First-principles data

Within PET-OMAD-S (machine-learned potential), a neutral Si vacancy (V_Si) (site 1 of 5) in SnSi5C6 (Cm) (pure-element reservoirs, 36-atom supercell) is found to have an E_form of 7.01 eV. A neutral Sn vacancy (V_Sn) (site 2 of 2) in ordered SnGe1.5Si0.5N4 (Pm) (pure-element reservoirs, 28-atom supercell) was studied in SevenNet-l3i5 (machine-learned potential), where its E_form equals 7.47 eV. Within MACE-MPA-0 (machine-learned potential), a neutral Cd vacancy (V_Cd) (site 1 of 2) in ordered Cd0.6Zn0.4O (R-3m) (pure-element reservoirs, 30-atom supercell) is found to have an E_form of 2.41 eV. Within DFT (PBE), a neutral interstitial H atom (H_i) in CuAl (P4/mmm) (32-site supercell, μ_Al at the Al-rich limit) is found to have an E_form of 1.04 eV. A neutral Ga-on-Al antisite in Sc2GaAlN4 (I-4) (32-atom cell, from the pure elements) was studied in SevenNet-0+D3(BJ) (machine-learned potential), where its E_form equals 1.88 eV. A neutral interstitial F atom (F_i) in MoTiTe4 (P-6m2) (+1.5% biaxial (0001) strain, 24-atom supercell, elemental reference states) was studied in rev-vdW-DF2, where its E_form equals -2.81 eV. Within MACE-MPA-0 (machine-learned potential), a neutral Ge vacancy (V_Ge) (site 5 of 5) in SnGe5 (P3m1) (24-site supercell, μ_Ge at the Ge-rich limit) is found to have an E_form of 0.70 eV. Within DFT (PBEsol), a neutral As antisite on the Al site (As_Al) (site 3 of 3) in ordered Ga0.5Al0.5P0.5As0.5 (Pmm2) (pure-element reservoirs, 24-atom supercell) is found to have an E_form of 2.48 eV. Within DFT (r2SCAN), a neutral Mg vacancy in SrMg2Bi2 (P-3m1) (30-atom cell, from the pure elements) is found to have an E_form of 2.34 eV. Within PBE+D3(BJ), a neutral C interstitial in AgAl3 (P4/mmm) (under -1% of biaxial strain in the (001) plane, 32-atom cell, Ag-rich) (remark: doubtful: it includes the strain energy of another functional's geometry) is found to have an E_form of 1.39 eV. A neutral Te vacancy (site 3 of 7) in GeBi3SbTe7 (P3m1) (36-atom cell, from the pure elements) was studied in rev-vdW-DF2, where its E_form equals 1.55 eV. A neutral Sb antisite on the Li site (Sb_Li) in LiSb (P4/mmm) (32-site supercell, μ_Li at the Li-rich limit) was studied in DFT-LDA (remark: doubtful), where its E_form equals 2.88 eV. A neutral Te antisite on the Sc site (Te_Sc) (10-fold site) in CoScTe (P-43m) (pure-element reservoirs, 24-atom supercell) was studied in MACE-MPA-0 (machine-learned potential), where its E_form equals -1.93 eV. A neutral Sb antisite on the As site (Sb_As) in ordered Ga0.75Al0.25As0.25Sb0.75 (R3m) (pure-element reservoirs, 32-atom supercell) was studied in DFT (r2SCAN) (remark: doubtful: it includes the strain energy of another functional's geometry), where its E_form equals 0.51 eV. Within DFT-LDA, a neutral interstitial H atom (H_i) in ZnCdMgO3 (Cm) (+1% biaxial (11-20) strain, 24-atom supercell, elemental reference states) (remark: doubtful: it includes the strain energy of another functional's geometry) is found to have an E_form of 0.67 eV. Within rSCAN, a neutral Nb-on-Al antisite (site 5 of 6) in TiTa2NbAl12 (Pmmm) (32-atom cell, from the pure elements) (remark: doubtful: it includes the strain energy of another functional's geometry) is found to have an E_form of 0.85 eV.